| formula | symmetry | functional | elastic modulus c44 [GPa] | elastic modulus c55 [GPa] | elastic modulus c66 [GPa] | elastic modulus c15 [GPa] | elastic modulus c25 [GPa] | elastic modulus c35 [GPa] |
|---|---|---|---|---|---|---|---|---|
| AgCuIn2Te2Se2 | C2, no. 5 | r²SCAN+rVV10 | 21.6 | 10.0 | 24.2 | -0.3 | -0.2 | 0.6 |